α-cristobalite SiO2(101) surface with 4.9 single silanol groups/nm², reaction O-Zr(C5H5)(NMe2)2* + H → O-Zr(C5H5)(NMe2)(NMeCH2)* + H2 (hydrogen abstraction by a radical; following O-H* + ZrCp(NMe2)3 → O-Zr(C5H5)(NMe2)2* + HNMe2; the grafted Zr is bonded to one O of the surface), in-plane supercell area of 1.63 nm²; r2SCAN+rVV10; highest occupied level of the slab relative to the vacuum level before the reaction -5.35 eV; E_LUMO of the slab vs. vacuum (before the step) -1.30 eV; transition-state shift in the cell's outward dipole with respect to the surface before the reaction step -0.23 e Å; transition-state Hirshfeld charge of the reacting carbon atom -0.05 e